First-principles data

amorphous InGaZnO$_{4}$ (a-InGaZnO$_{4}$), Ga atom (bonded to 4 O; 3.61 Å from the defect) at an O vacancy holding one H (charge -1; as H on metal; the missing O was bonded to 3 In and 1 Ga; nearest metals In at 1.6 Å, In at 1.8 Å, In at 2.2 Å, Zn at 3.5 Å and Ga at 3.6 Å) by LAK on r2SCAN geometries (remark: such values missed their lab check; a learned potential made the glass; metals trap two of the electrons, and in HSE06 such forms are almost never as stable as charge +1) → ⁷¹Ga quadrupole coupling C_Q (eQV_zz/h) -12.1 MHz
NiAl in Pm$\bar{3}$m, vacancy-mediated migration of Au, substituting for Ni, as a complex with a vacant Ni site by r2SCAN → m_Au at the TS 0.0 Bohr magnetons, V$_{rel}$ (saddle point) 12.1 Å³, nearest gold-aluminum distance at the transition state 2.55 Å, nearest gold-nickel distance at the transition state 2.78 Å
Si(100)-(2×1), with one H on each dimer atom, B atom (in BCl2; bonded to 2 Cl, and to Si of the surface) of the adsorbed product of the step Si-H* + BCl3 → Si-BCl2* + HCl, coverage 0.85 per nm² by r2SCAN on r2SCAN+rVV10 geometries (remark: the product may have lower forms) → atoms-in-molecules (AIM) charge on B in the ground state 0.81 e
a-InGaZnO (In:Ga:Zn = 2:3:1), O atom (bonded to 3 Ga; 3.95 Å from the defect) at interstitial H (charge -1; as a hydroxyl; nearest metals Zn at 2.4 Å, In at 2.5 Å, In at 2.5 Å, In at 2.6 Å and In at 2.9 Å) by LAK on r2SCAN geometries (remark: such values missed their lab check; a learned potential made the glass; metals trap two of the electrons, and in HSE06 such forms are almost never as stable as charge +1; includes a lasting rearrangement of the glass) → NQCC C_Q for ¹⁷O 6.11 MHz
Pd on W's site in free-standing monolayer 2H-WS2 by HSE06 (remark: a hybrid suits the metal reservoir poorly; not checked against measurements) → neutral formation energy relative to fcc Pd and bcc W 5.14 eV
one Sr atom on a free-standing pristine PtSe$_{2}$ monolayer with the octahedral 1T structure, adatom binding site, substrate supercell of 48 atoms by r2SCAN+rVV10 → highest occupied molecular orbital (HOMO) energy with respect to the vacuum on the atom's side of the sheet -3.87 eV, lowest unoccupied eigenvalue aligned to the electrostatic vacuum potential on the atom's side -3.38 eV
one Li adatom on unsupported graphene with a four-atom hole (a C and its three first neighbours) whose 6 dangling bonds are each passivated by one H, adatom at its binding site by r2SCAN+rVV10 (remark: this method missed its lab check) → out-of-plane distance from the centre plane of the sheet 1.41 Å
the reaction Al(CH3)2* + MoOCl3* → Al(CH3)2Cl* + MoOCl2* on Mo(110) by harmonic transition-state theory on optB88-vdW//rev-vdW-DF2 (remark: the same calculation in rev-vdW-DF2 missed its lab check on barriers; further bonds break past the saddle) → log10 of the forward rate constant in s⁻¹ at 200 °C, per site at unit coverages 11.2, log10 of the forward rate constant in s⁻¹ at 300 °C, per site at unit coverages 11.4, log10 of the forward rate constant in s⁻¹ at 400 °C, per site at unit coverages 11.5, log10(k$_{rev}$/s⁻¹) at 300 °C, per site at unit coverages 12.1
Li/P co-substituted wurtzite GaN with cation-site fractions of 8.33% Li and 8.33% P, σ = 0, monodomain, single SQS configuration, Ga$_{40}$Li$_{4}$P$_{4}$N$_{48}$ by PBEsol (remark: the same calculation in r2SCAN+rVV10 missed its lab check) → 31 component of the piezoelectric strain tensor d -1.5 pm/V, 15 component of the piezoelectric strain tensor d -3.2 pm/V
gas-phase electron-impact dissociative ionization AlF$_{2}$ + e⁻ → F⁺ + AlF + 2e⁻ by CCSD(T)//ωB97X-D3(BJ) (remark: not checked against measurements) → 0 K thermochemical threshold energy 21.86 eV
bare Pt(111) slab, C atom (in C5MoO5; bonded to O and Mo, and to Pt of the surface; one of 3 alike) of the adsorbed product of the step Mo(CO)6 → Mo(CO)5* + CO*, coverage = 0.94/nm2 by PBEsol ΔSCF on r2SCAN+rVV10 geometries (remark: its lab check passed, but had no case like this; the program warned about the relaxation's electronic state; the product may have lower forms) → carbon 1s electron binding energy below the Fermi level after calibration against a single experimental peak 285.53 eV
elementary step Mo(NH)(OH)Cl* → Mo(NH)Cl* + OH* on the Mo/N termination of β-Mo$_{2}$N(001) by rev-vdW-DF2 (remark: this method puts whole depositions too far uphill) → energy of reaction with all species adsorbed separately 0.20 eV